Relaxed structures from a DFT study of these cases:
- tetrakis(dimethylamido)hafnium adsorbed on a full inhibitor layer of acetone (bound by acetone → C3H5O* + ½ H2; 4.7 per nm²) on bare W(110)
- the reaction Hf(NMe2)4 → C8H23HfN4* + H* (by C-H scission; Hf(NMe2)4 = tetrakis(dimethylamido)hafnium) at a full inhibitor layer of acetone (bound by acetone → C3H5O* + ½ H2; 4.7 per nm²) on bare W(110)
- the reaction [C3H5O]* + Hf(NMe2)4 → NMe2* + [C3H5O]Hf(NMe2)3 (Hf(NMe2)4 = tetrakis(dimethylamido)hafnium) at a full inhibitor layer of acetone (bound by acetone → C3H5O* + ½ H2; 4.7 per nm²) on bare W(110)
- the reaction Hf(NMe2)4 → Hf(NMe2)3* + NMe2* (Hf(NMe2)4 = tetrakis(dimethylamido)hafnium) at a full inhibitor layer of acetone (bound by acetone → C3H5O* + ½ H2; 4.7 per nm²) on bare W(110)
- tetrakis(dimethylamido)hafnium adsorbed on a full inhibitor layer of acetone (bound by acetone → C3H5O* + ½ H2; 4.7 per nm²), less one molecule per cell, on bare W(110)
- the reaction Hf(NMe2)4 → C8H23HfN4* + H* (by C-H scission; Hf(NMe2)4 = tetrakis(dimethylamido)hafnium) at a full inhibitor layer of acetone (bound by acetone → C3H5O* + ½ H2; 4.7 per nm²), less one molecule per cell, on bare W(110)
- the reaction Hf(NMe2)4 → Hf(NMe2)3* + NMe2* (Hf(NMe2)4 = tetrakis(dimethylamido)hafnium) at a full inhibitor layer of acetone (bound by acetone → C3H5O* + ½ H2; 4.7 per nm²), less one molecule per cell, on bare W(110)
- the reaction [C3H5O]* + Hf(NMe2)4 → NMe2* + [C3H5O]Hf(NMe2)3* (Hf(NMe2)4 = tetrakis(dimethylamido)hafnium) at a full inhibitor layer of acetone (bound by acetone → C3H5O* + ½ H2; 4.7 per nm²), less one molecule per cell, on bare W(110)

They can include metastable forms and reference structures, such as a clean host or a free molecule. Learned potentials proposed many of the starting structures, and made any amorphous part.

A slab (C29H59HfN4O7W84), relaxed in r2SCAN+rVV10 with the first 42 atoms held:
184
Lattice="12.9382 0 0 -5.9863 11.47 0 0 0 30" pbc="T T F"
W 3.862 0.273 6
W 11.586 0.819 6
W 6.373 1.365 6
W 1.159 1.912 6
W 8.883 2.458 6
W 3.669 3.004 6
W -1.545 3.55 6
W 6.179 4.096 6
W 0.965 4.643 6
W 8.69 5.189 6
W 3.476 5.735 6
W -1.738 6.281 6
W 5.986 6.827 6
W 0.772 7.374 6
W 8.497 7.92 6
W 3.283 8.466 6
W -1.931 9.012 6
W 5.793 9.558 6
W 0.579 10.104 6
W -4.635 10.651 6
W 3.09 11.197 6
W 0 0 8.235
W 7.724 0.546 8.235
W 2.51 1.092 8.235
W 10.235 1.639 8.235
W 5.021 2.185 8.235
W -0.193 2.731 8.235
W 7.531 3.277 8.235
W 2.317 3.823 8.235
W 10.042 4.37 8.235
W 4.828 4.916 8.235
W -0.386 5.462 8.235
W 7.338 6.008 8.235
W 2.124 6.554 8.235
W -3.09 7.101 8.235
W 4.635 7.647 8.235
W -0.579 8.193 8.235
W 7.145 8.739 8.235
W 1.931 9.285 8.235
W -3.283 9.832 8.235
W 4.441 10.378 8.235
W -0.772 10.924 8.235
W 0.755 7.372 10.44
W 3.849 0.279 10.471
W 11.569 0.826 10.471
W 6.364 1.361 10.45
W 1.168 1.924 10.462
W 8.885 2.471 10.513
W 3.644 3.005 10.461
W -1.539 3.535 10.484
W 6.197 4.102 10.482
W 0.959 4.649 10.47
W 8.688 5.199 10.47
W 3.475 5.723 10.466
W -1.726 6.296 10.506
W 5.979 6.844 10.454
W 8.496 7.919 10.48
W 3.285 8.458 10.467
W -1.913 9.009 10.465
W 5.806 9.54 10.458
W 0.571 10.087 10.495
W -4.629 10.66 10.463
W 3.112 11.213 10.489
W 5.041 2.116 12.609
W -0.148 2.748 12.605
W 4.823 4.919 12.598
W -0.413 5.478 12.642
W 2.141 6.54 12.628
W -3.094 7.229 12.62
W 1.959 9.238 12.593
W -3.225 9.848 12.602
W -5.926 11.423 12.611
W 7.777 0.582 12.663
W 2.531 1.087 12.695
W 7.443 3.264 12.673
W 2.355 3.779 12.711
W 10.059 4.338 12.745
W 7.271 6.064 12.713
W 4.644 7.612 12.67
W 7.103 8.787 12.674
W 4.451 10.335 12.666
W -0.665 10.895 12.675
W 10.256 1.66 12.803
W -0.557 8.189 12.925
O 8.338 4.547 14.097
O 6.43 0.007 14.334
O 3.598 4.407 14.339
O -3.392 11.191 14.301
O 9.049 0.879 14.37
O 11.643 2.331 14.382
C 3.3 6.802 14.543
C 8.482 6.865 14.515
C 3.148 9.922 14.503
C 1.255 0.026 14.616
C 6.133 2.407 14.572
H -0.411 4.747 14.625
C -1.536 4.75 14.56
H -3.322 6.792 14.616
H 2.022 9.874 14.614
C 7.309 10.325 14.558
C 5.554 1.055 14.658
C 10.841 3.414 14.748
C 2.743 5.462 14.67
H 4.416 6.842 14.709
C 7.72 5.656 14.76
O -0.455 8.199 14.838
H 7.871 9.401 14.786
C 3.769 11.204 14.762
H 7.185 2.429 14.899
H 3.583 9.161 15.145
H 5.544 3.115 15.151
H 2.81 7.507 15.211
H 8.15 7.678 15.155
H 6.449 10.41 15.209
H -1.927 5.487 15.261
H 1.805 1.839 15.62
C 1.178 0.96 15.791
H 1.371 4.2 15.753
H 6.018 4.856 15.821
H -2.652 9.219 15.836
H -1.701 11.243 15.841
C 4.768 0.744 15.898
H 0.159 1.305 15.946
H 9.308 2.41 15.925
C 1.892 5.153 15.87
C 10.049 3.201 16.009
C 6.951 5.387 16.007
H 1.157 5.944 16.037
H 11.179 0.725 16.053
H 4.007 1.504 16.071
C -0.643 8.554 16.112
C 4.455 11.398 16.083
H 9.547 4.126 16.283
H 4.927 10.475 16.417
H 6.702 6.345 16.469
H -2.509 7.609 16.537
H 5.151 8.144 16.522
C -2.074 8.613 16.541
H 1.414 8.741 16.567
H 1.533 0.451 16.697
H 5.464 0.74 16.748
H 7.539 4.82 16.737
H 9.681 0.193 16.829
H 10.743 2.944 16.818
H 2.533 5.081 16.759
C 0.394 8.805 16.924
H 4.17 6.906 17.327
H 4.341 3.451 17.509
C 4.688 7.855 17.484
H -2.167 9.028 17.544
H 3.933 8.623 17.718
H 9.501 5.719 17.804
H 6.951 9.285 17.856
H 6.045 3.453 17.985
H 0.223 9.093 17.951
H 8.74 7.23 18.318
C 5.023 3.471 18.374
N 5.674 7.729 18.528
C 9.11 6.266 18.677
C 6.389 8.969 18.751
H 4.861 2.536 18.932
H 8.829 3.595 18.975
H 2.689 4.598 19.033
H 5.708 9.793 19.015
N 4.801 4.637 19.202
N 8.058 5.536 19.343
H -2.973 6.458 19.342
H 7.107 8.864 19.573
Hf 6.135 6.105 19.666
C 8.489 4.233 19.806
C 3.479 4.619 19.798
H 7.665 3.706 20.303
H 3.334 3.739 20.443
H 3.316 5.508 20.415
H 9.317 4.304 20.527
H 4.19 7.807 21.186
N 5.915 6.684 21.611
C 4.81 7.516 22.039
H 7.621 5.726 22.372
H 5.162 8.442 22.519
C 6.787 6.344 22.714
H 4.163 7 22.765
H 7.213 7.242 23.188
H 6.254 5.787 23.499

A slab (C21H35O7W84), relaxed in r2SCAN+rVV10 with the first 42 atoms held:
147
Lattice="12.9382 0 0 -5.9863 11.47 0 0 0 25" pbc="T T F"
W 3.862 0.273 6
W 11.586 0.819 6
W 6.373 1.365 6
W 1.159 1.912 6
W 8.883 2.458 6
W 3.669 3.004 6
W -1.545 3.55 6
W 6.179 4.096 6
W 0.965 4.643 6
W 8.69 5.189 6
W 3.476 5.735 6
W -1.738 6.281 6
W 5.986 6.827 6
W 0.772 7.374 6
W 8.497 7.92 6
W 3.283 8.466 6
W -1.931 9.012 6
W 5.793 9.558 6
W 0.579 10.104 6
W -4.635 10.651 6
W 3.09 11.197 6
W 0 0 8.235
W 7.724 0.546 8.235
W 2.51 1.092 8.235
W 10.235 1.639 8.235
W 5.021 2.185 8.235
W -0.193 2.731 8.235
W 7.531 3.277 8.235
W 2.317 3.823 8.235
W 10.042 4.37 8.235
W 4.828 4.916 8.235
W -0.386 5.462 8.235
W 7.338 6.008 8.235
W 2.124 6.554 8.235
W -3.09 7.101 8.235
W 4.635 7.647 8.235
W -0.579 8.193 8.235
W 7.145 8.739 8.235
W 1.931 9.285 8.235
W -3.283 9.832 8.235
W 4.441 10.378 8.235
W -0.772 10.924 8.235
W 0.755 7.371 10.44
W 3.849 0.279 10.469
W 11.569 0.827 10.471
W 6.365 1.361 10.451
W 1.167 1.925 10.462
W 8.886 2.471 10.515
W 3.644 3.005 10.46
W -1.539 3.535 10.485
W 6.197 4.101 10.482
W 0.959 4.649 10.471
W 8.687 5.199 10.47
W 3.475 5.723 10.466
W -1.727 6.295 10.505
W 5.979 6.844 10.455
W 8.495 7.918 10.481
W 3.285 8.458 10.468
W -1.913 9.009 10.465
W 5.807 9.54 10.458
W 0.57 10.087 10.495
W -4.628 10.661 10.463
W 3.112 11.212 10.487
W 5.039 2.116 12.605
W -0.15 2.75 12.606
W 4.824 4.92 12.598
W -0.413 5.479 12.642
W 2.144 6.539 12.633
W -3.096 7.228 12.617
W 1.957 9.237 12.594
W -3.225 9.85 12.601
W -5.925 11.423 12.609
W 7.777 0.575 12.66
W 2.53 1.086 12.697
W 7.446 3.267 12.675
W 2.355 3.783 12.711
W 10.055 4.34 12.747
W 7.265 6.059 12.717
W 4.643 7.611 12.672
W 7.103 8.787 12.675
W 4.451 10.335 12.663
W -0.667 10.896 12.674
W 10.255 1.66 12.802
W -0.56 8.189 12.926
O 8.335 4.557 14.107
O 6.422 0.008 14.334
O 3.614 4.407 14.334
O -3.385 11.192 14.302
O 9.053 0.871 14.37
O 11.638 2.335 14.383
C 8.472 6.879 14.506
C 3.147 9.913 14.498
C 1.263 0.035 14.611
C 6.141 2.409 14.561
C -1.535 4.755 14.561
H -0.409 4.754 14.622
H -3.332 6.806 14.614
C 3.297 6.797 14.558
H 2.019 9.869 14.607
C 7.313 10.335 14.556
C 5.553 1.061 14.657
C 2.749 5.452 14.673
H 4.41 6.85 14.734
C 10.842 3.421 14.754
C 7.713 5.668 14.764
O -0.474 8.197 14.839
H 7.874 9.415 14.795
C 3.771 11.193 14.76
H 7.194 2.421 14.884
H 5.561 3.122 15.141
H 8.14 7.695 15.14
H 3.577 9.149 15.14
H 2.79 7.496 15.22
H 6.452 10.427 15.204
H -1.925 5.496 15.257
H 1.815 1.849 15.609
H 1.379 4.174 15.738
C 1.184 0.974 15.782
H -2.687 9.187 15.819
C 4.772 0.77 15.905
H 0.166 1.325 15.929
H 9.294 2.433 15.923
H 6.073 4.801 15.865
C 1.895 5.127 15.867
H -1.711 11.275 15.863
C 10.053 3.206 16.017
C 6.956 5.416 16.024
H 1.155 5.912 16.034
H 11.193 0.69 16.058
H 4.023 1.543 16.076
C -0.67 8.561 16.11
C 4.453 11.378 16.085
H 9.577 4.138 16.315
H 6.618 6.383 16.404
H 4.905 10.445 16.423
C -2.102 8.608 16.54
H -2.525 7.599 16.568
H 1.383 8.785 16.561
H 1.532 0.469 16.692
H 5.474 0.767 16.748
H 9.68 0.191 16.825
H 10.747 2.913 16.813
H 7.575 4.948 16.799
H 2.529 5.052 16.761
C 0.364 8.836 16.918
H -2.198 9.052 17.53
H 0.188 9.132 17.942

A slab (C29H59HfN4O7W84), relaxed in r2SCAN+rVV10 with the first 42 atoms held:
184
Lattice="12.9382 0 0 -5.9863 11.47 0 0 0 30" pbc="T T F"
W 3.862 0.273 6
W 11.586 0.819 6
W 6.373 1.365 6
W 1.159 1.912 6
W 8.883 2.458 6
W 3.669 3.004 6
W -1.545 3.55 6
W 6.179 4.096 6
W 0.965 4.643 6
W 8.69 5.189 6
W 3.476 5.735 6
W -1.738 6.281 6
W 5.986 6.827 6
W 0.772 7.374 6
W 8.497 7.92 6
W 3.283 8.466 6
W -1.931 9.012 6
W 5.793 9.558 6
W 0.579 10.104 6
W -4.635 10.651 6
W 3.09 11.197 6
W 0 0 8.235
W 7.724 0.546 8.235
W 2.51 1.092 8.235
W 10.235 1.639 8.235
W 5.021 2.185 8.235
W -0.193 2.731 8.235
W 7.531 3.277 8.235
W 2.317 3.823 8.235
W 10.042 4.37 8.235
W 4.828 4.916 8.235
W -0.386 5.462 8.235
W 7.338 6.008 8.235
W 2.124 6.554 8.235
W -3.09 7.101 8.235
W 4.635 7.647 8.235
W -0.579 8.193 8.235
W 7.145 8.739 8.235
W 1.931 9.285 8.235
W -3.283 9.832 8.235
W 4.441 10.378 8.235
W -0.772 10.924 8.235
W 0.755 7.373 10.438
W 3.854 0.282 10.472
W 11.572 0.825 10.477
W 6.368 1.363 10.451
W 1.166 1.925 10.46
W 8.89 2.474 10.516
W 3.645 3.007 10.46
W -1.54 3.536 10.488
W 6.197 4.101 10.482
W 0.962 4.651 10.47
W 8.686 5.202 10.469
W 3.477 5.724 10.462
W -1.728 6.296 10.502
W 5.981 6.841 10.452
W 8.495 7.92 10.477
W 3.283 8.459 10.469
W -1.914 9.01 10.466
W 5.807 9.54 10.467
W 0.574 10.089 10.495
W -4.629 10.661 10.463
W 3.112 11.214 10.483
W 5.044 2.122 12.613
W -0.144 2.754 12.607
W 4.823 4.919 12.601
W -0.413 5.484 12.635
W 2.148 6.551 12.629
W -3.108 7.23 12.609
W 1.95 9.234 12.6
W -3.225 9.863 12.605
W -5.906 11.43 12.619
W 7.793 0.593 12.655
W 2.534 1.103 12.693
W 7.443 3.271 12.675
W 2.357 3.78 12.706
W 10.063 4.346 12.75
W 7.268 6.058 12.713
W 4.644 7.597 12.67
W 7.136 8.801 12.697
W 4.412 10.376 12.673
W -0.663 10.89 12.667
W 10.27 1.653 12.813
W -0.564 8.186 12.898
H 5.447 8.919 13.721
O 8.341 4.545 14.115
O 6.444 0.014 14.316
O -3.346 11.228 14.301
O 9.041 0.934 14.391
O 11.639 2.353 14.39
O 3.577 4.434 14.351
C 3.312 6.835 14.546
C 8.469 6.877 14.505
C 3.094 9.978 14.514
C 1.295 0.076 14.595
C 5.557 1.05 14.646
C 6.126 2.408 14.577
C -1.528 4.775 14.56
H -0.402 4.764 14.616
H -3.338 6.815 14.618
C 7.381 10.341 14.578
C 2.724 5.507 14.651
H 4.431 6.831 14.699
H 1.978 9.972 14.65
C 10.839 3.444 14.75
C 7.712 5.659 14.758
O -0.477 8.139 14.837
C 3.762 11.248 14.754
H 7.174 2.44 14.911
H 7.99 9.468 14.86
H 8.124 7.692 15.135
H 3.525 9.207 15.148
H 5.52 3.108 15.15
H -1.914 5.526 15.249
H 2.847 7.549 15.223
H 6.519 10.422 15.23
H 1.829 1.898 15.591
C 1.209 1.014 15.77
H 1.338 4.275 15.751
C 1.849 5.236 15.84
H -2.685 9.185 15.783
H -1.621 11.179 15.836
C 4.782 0.71 15.886
H 0.186 1.355 15.916
H 9.245 2.506 15.904
H 6.109 4.777 15.906
H 11.213 0.724 16.035
H 3.968 1.416 16.036
C 10.049 3.232 16.015
C 6.989 5.405 16.038
H 1.112 6.031 15.971
C -0.676 8.538 16.086
C 4.463 11.421 16.072
H 9.631 4.18 16.349
H 6.659 6.37 16.43
H 4.914 10.483 16.396
C -2.108 8.616 16.519
H 1.376 8.744 16.536
H -2.547 7.614 16.569
H 1.566 0.513 16.68
H 5.466 0.763 16.744
H 2.485 5.196 16.742
H 9.707 0.242 16.828
H 10.729 2.869 16.794
H 7.638 4.944 16.795
C 0.359 8.817 16.898
H 4.27 3.303 17.223
H 4.523 6.442 17.211
H 4.775 8.299 17.201
H -0.689 4.703 17.441
H -2.198 9.088 17.498
C 4.255 7.423 17.581
H 2.585 3.121 17.711
H 0.183 9.168 17.905
C 3.605 3.201 18.092
H 0.467 3.533 18.094
H 2.787 9.549 18.103
C -0.222 4.336 18.366
N 3.294 7.533 18.484
H 3.851 2.253 18.588
H -0.968 6.88 18.581
H 5.846 4.446 18.769
C 3.003 8.887 18.946
H -1.017 3.897 18.985
N 3.75 4.323 19.001
N 0.461 5.399 19.071
Hf 2.414 5.782 19.395
C -0.459 6.457 19.454
H 3.86 9.292 19.494
C 5.089 4.359 19.561
H 2.141 8.878 19.613
H 0.074 7.28 19.948
H 5.31 3.446 20.132
H 5.214 5.21 20.235
H -1.219 6.091 20.161
H 4.496 7.168 21.085
N 2.56 6.377 21.327
H 0.654 5.735 21.928
C 3.754 6.994 21.869
C 1.541 6.214 22.345
H 3.525 7.97 22.321
H 4.222 6.374 22.647
H 1.241 7.181 22.775
H 1.901 5.586 23.173

A slab (C29H59HfN4O7W84, net moment 0.8 μB), relaxed in r2SCAN+rVV10 with the first 42 atoms held:
184
Lattice="12.9382 0 0 -5.9863 11.47 0 0 0 30" pbc="T T F"
W 3.862 0.273 6
W 11.586 0.819 6
W 6.373 1.365 6
W 1.159 1.912 6
W 8.883 2.458 6
W 3.669 3.004 6
W -1.545 3.55 6
W 6.179 4.096 6
W 0.965 4.643 6
W 8.69 5.189 6
W 3.476 5.735 6
W -1.738 6.281 6
W 5.986 6.827 6
W 0.772 7.374 6
W 8.497 7.92 6
W 3.283 8.466 6
W -1.931 9.012 6
W 5.793 9.558 6
W 0.579 10.104 6
W -4.635 10.651 6
W 3.09 11.197 6
W 0 0 8.235
W 7.724 0.546 8.235
W 2.51 1.092 8.235
W 10.235 1.639 8.235
W 5.021 2.185 8.235
W -0.193 2.731 8.235
W 7.531 3.277 8.235
W 2.317 3.823 8.235
W 10.042 4.37 8.235
W 4.828 4.916 8.235
W -0.386 5.462 8.235
W 7.338 6.008 8.235
W 2.124 6.554 8.235
W -3.09 7.101 8.235
W 4.635 7.647 8.235
W -0.579 8.193 8.235
W 7.145 8.739 8.235
W 1.931 9.285 8.235
W -3.283 9.832 8.235
W 4.441 10.378 8.235
W -0.772 10.924 8.235
W 0.755 7.372 10.438
W 3.853 0.282 10.471
W 11.572 0.825 10.476
W 6.368 1.363 10.452
W 1.166 1.925 10.459
W 8.89 2.474 10.517
W 3.645 3.007 10.46
W -1.54 3.536 10.489
W 6.198 4.1 10.482
W 0.961 4.65 10.47
W 8.687 5.201 10.468
W 3.477 5.724 10.462
W -1.727 6.297 10.502
W 5.981 6.841 10.452
W 8.494 7.92 10.477
W 3.284 8.459 10.47
W -1.914 9.01 10.465
W 5.808 9.54 10.467
W 0.574 10.088 10.495
W -4.63 10.662 10.463
W 3.112 11.213 10.482
W 5.043 2.123 12.612
W -0.147 2.754 12.608
W 4.823 4.92 12.6
W -0.413 5.485 12.637
W 2.147 6.553 12.627
W -3.108 7.232 12.608
W 1.949 9.233 12.602
W -3.226 9.865 12.603
W -5.908 11.432 12.617
W 7.791 0.585 12.652
W 2.533 1.103 12.694
W 7.444 3.273 12.676
W 2.356 3.783 12.706
W 7.267 6.057 12.714
W 4.644 7.595 12.672
W 7.137 8.801 12.699
W 4.412 10.374 12.672
W -0.665 10.892 12.665
W 10.267 1.653 12.813
W 10.061 4.349 12.75
W -0.564 8.188 12.907
H 5.449 8.918 13.722
O 8.339 4.563 14.111
O 6.441 0.014 14.315
O 3.581 4.435 14.345
O -3.347 11.227 14.301
O 9.037 0.933 14.388
O 11.634 2.358 14.389
C 3.309 6.834 14.546
C 8.462 6.89 14.501
C 3.096 9.977 14.514
C 1.296 0.079 14.597
C 5.56 1.054 14.648
C 6.133 2.409 14.572
C -1.528 4.779 14.561
H -0.402 4.768 14.619
H -3.343 6.83 14.614
H 1.979 9.967 14.647
C 7.375 10.351 14.576
C 2.731 5.504 14.658
H 4.428 6.833 14.701
C 10.838 3.45 14.754
C 7.709 5.672 14.761
O -0.485 8.158 14.835
C 3.757 11.249 14.757
H 7.184 2.437 14.9
H 7.977 9.472 14.858
H 5.535 3.112 15.15
H 8.118 7.705 15.133
H -1.914 5.53 15.25
H 2.848 7.544 15.227
H 3.526 9.208 15.152
H 6.513 10.435 15.227
H 1.835 1.9 15.593
C 1.212 1.019 15.771
H 1.355 4.262 15.761
H -2.686 9.201 15.792
H -1.63 11.195 15.839
C 4.785 0.721 15.889
H 0.19 1.363 15.915
H 9.246 2.509 15.907
H 6.113 4.78 15.909
C 1.864 5.225 15.85
H 11.203 0.73 16.04
H 3.981 1.437 16.044
C 10.047 3.237 16.017
C 6.984 5.42 16.039
H 1.123 6.016 15.989
C -0.68 8.538 16.095
C 4.458 11.422 16.075
H 9.626 4.184 16.351
H 6.638 6.383 16.419
H 4.915 10.484 16.393
C -2.113 8.624 16.524
H -2.558 7.624 16.569
H 1.375 8.703 16.558
H 1.565 0.517 16.681
H 5.473 0.763 16.744
H 2.505 5.189 16.747
H 9.701 0.232 16.832
H 10.727 2.878 16.799
H 7.635 4.976 16.804
C 0.356 8.793 16.909
H 4.372 3.319 17.282
H 4.56 6.541 17.323
H 4.761 8.405 17.402
H -0.632 4.652 17.472
H -2.2 9.089 17.506
H 2.674 3.114 17.715
C 4.263 7.498 17.73
H 0.18 9.117 17.925
C 3.679 3.211 18.129
H 0.556 3.528 18.15
H 2.667 9.548 18.289
C -0.165 4.308 18.407
H 3.924 2.267 18.635
H -0.994 6.834 18.589
N 3.26 7.545 18.625
H 5.875 4.506 18.846
H -0.954 3.843 19.017
N 3.777 4.338 19.034
N 0.471 5.398 19.115
C 2.929 8.878 19.114
Hf 2.425 5.779 19.468
C -0.491 6.425 19.475
C 5.102 4.409 19.623
H 3.78 9.315 19.651
H 2.083 8.831 19.802
H 0.003 7.261 19.985
H 5.333 3.511 20.213
H -1.258 6.032 20.158
H 5.194 5.273 20.287
H 4.45 7.161 21.231
N 2.534 6.311 21.425
H 0.626 5.632 21.978
C 3.707 6.935 22.001
C 1.501 6.108 22.421
H 3.45 7.886 22.491
H 4.187 6.297 22.758
H 1.183 7.061 22.872
H 1.854 5.465 23.24

A slab (C29H59HfN4O7W84), relaxed in r2SCAN+rVV10 with the first 42 atoms held:
184
Lattice="12.9382 0 0 -5.9863 11.47 0 0 0 30" pbc="T T F"
W 3.862 0.273 6
W 11.586 0.819 6
W 6.373 1.365 6
W 1.159 1.912 6
W 8.883 2.458 6
W 3.669 3.004 6
W -1.545 3.55 6
W 6.179 4.096 6
W 0.965 4.643 6
W 8.69 5.189 6
W 3.476 5.735 6
W -1.738 6.281 6
W 5.986 6.827 6
W 0.772 7.374 6
W 8.497 7.92 6
W 3.283 8.466 6
W -1.931 9.012 6
W 5.793 9.558 6
W 0.579 10.104 6
W -4.635 10.651 6
W 3.09 11.197 6
W 0 0 8.235
W 7.724 0.546 8.235
W 2.51 1.092 8.235
W 10.235 1.639 8.235
W 5.021 2.185 8.235
W -0.193 2.731 8.235
W 7.531 3.277 8.235
W 2.317 3.823 8.235
W 10.042 4.37 8.235
W 4.828 4.916 8.235
W -0.386 5.462 8.235
W 7.338 6.008 8.235
W 2.124 6.554 8.235
W -3.09 7.101 8.235
W 4.635 7.647 8.235
W -0.579 8.193 8.235
W 7.145 8.739 8.235
W 1.931 9.285 8.235
W -3.283 9.832 8.235
W 4.441 10.378 8.235
W -0.772 10.924 8.235
W 1.16 1.908 10.447
W -1.908 9.005 10.45
W 3.858 0.286 10.49
W 11.564 0.812 10.462
W 6.362 1.374 10.456
W 8.875 2.469 10.504
W 3.657 3.016 10.463
W -1.538 3.542 10.479
W 6.184 4.11 10.498
W 0.96 4.646 10.469
W 8.682 5.2 10.472
W 3.483 5.743 10.484
W -1.748 6.26 10.483
W 5.972 6.825 10.485
W 0.767 7.352 10.467
W 8.491 7.912 10.475
W 3.284 8.464 10.451
W 5.802 9.534 10.46
W 0.587 10.126 10.464
W -4.619 10.658 10.467
W 3.109 11.212 10.498
W -0.178 2.733 12.581
W 2.283 3.758 12.583
W -3.061 7.209 12.631
W -0.585 8.206 12.588
W 7.152 8.795 12.631
W 1.926 9.213 12.605
W -3.193 9.823 12.623
W -5.932 11.422 12.606
W 7.762 0.577 12.668
W 2.526 1.072 12.712
W 5.03 2.17 12.652
W 7.447 3.272 12.671
W 10.094 4.317 12.73
W 4.776 4.926 12.739
W 7.337 6.06 12.729
W 2.083 6.575 12.662
W 4.639 7.621 12.738
W 4.432 10.316 12.668
W -0.64 10.889 12.688
W 10.243 1.676 12.803
W -0.391 5.441 12.783
O 8.408 4.539 14.07
O 9.103 0.738 14.335
O -3.377 11.172 14.305
O 6.393 0.065 14.356
O 11.667 2.197 14.374
H 5.768 7.235 14.428
N 1.075 5.945 14.462
C 8.579 6.859 14.504
C 3.027 9.811 14.486
H 1.896 9.921 14.537
C 7.315 10.313 14.537
C 1.268 0.01 14.609
C 6.212 2.455 14.582
C -1.705 4.58 14.612
H -3.214 6.845 14.625
C 5.549 1.148 14.671
C 10.744 3.187 14.719
H 2.342 4.191 14.686
C 3.767 11.025 14.749
H -0.62 4.59 14.782
O 4.641 4.978 14.813
C 7.853 5.639 14.8
H 7.865 9.38 14.758
H 7.274 2.383 14.865
C 4.795 7.28 15.031
H 0.14 7.795 14.964
H 8.229 7.665 15.145
H 3.315 8.978 15.111
H 5.701 3.214 15.164
C 1.592 4.806 15.23
H 6.453 10.397 15.186
H -2.183 5.254 15.322
C 0.607 6.929 15.451
H 1.8 1.823 15.625
H 0.814 4.126 15.592
C 4.55 6.021 15.564
H 4.812 8.105 15.739
C 1.18 0.939 15.79
C 4.757 0.88 15.918
H 0.156 1.275 15.939
H 9.279 2.092 15.928
H -1.771 11.41 15.855
C 9.99 2.909 15.997
H 11.197 0.47 16.073
H 4.039 1.682 16.092
H 2.139 5.161 16.105
H -0.144 6.475 16.115
H 1.44 7.305 16.061
H -2.707 8.979 16.082
C 4.436 11.177 16.084
H 6.736 4.475 16.243
C 7.39 5.34 16.184
H 9.468 3.804 16.315
H 4.871 10.228 16.403
H 6.863 6.214 16.562
H 1.534 0.432 16.697
H 1.496 9.977 16.689
H 5.449 0.843 16.769
H 10.726 2.661 16.771
H 3.689 11.459 16.836
H 8.245 5.193 16.852
C 4.228 5.797 17.016
H -4.174 9.392 17.005
C -3.119 9.13 17.086
H 4.137 4.73 17.223
H 3.295 6.292 17.3
H -0.096 9.841 17.432
H -2.585 9.981 17.522
H 5.009 6.216 17.656
C 0.975 9.895 17.652
H 0.615 3.644 17.808
H -0.849 4.638 17.778
H 3.421 8.759 17.755
C -2.92 7.914 17.93
O -1.635 7.509 17.994
H 1.159 10.83 18.205
C -0.034 4.29 18.419
N 1.409 8.735 18.411
H 8.02 7.612 18.5
C 9.041 7.267 18.572
C 2.827 8.77 18.682
N 0.696 5.408 18.981
Hf 0.05 7.342 18.972
H -0.471 3.653 19.205
H 2.548 4.407 19.22
H 9.252 6.392 19.174
H 3.109 9.681 19.233
H 3.133 7.909 19.283
C 1.801 4.965 19.805
H 2.311 5.816 20.266
H 1.464 4.305 20.618
N -0.23 7.774 20.931
H 0.712 9.64 21.039
H -1.233 5.939 21.182
C 0.154 8.952 21.676
C -0.964 6.832 21.756
H -1.894 7.27 22.144
H -0.723 9.486 22.071
H 0.789 8.694 22.538
H -0.368 6.501 22.619
